{"formula": "CaZrP2O8", "sg": "P-3m1", "xc": "HSE06", "theoretical min. direct gap [eV]": 5.367}
{"formula": "Na2LiTlI4", "sg": "No. 65", "case": "(010)-plane biaxial strain: +1%, cell clamped out of plane", "xc": "HSE06", "theoretical min. direct gap [eV]": 4.095}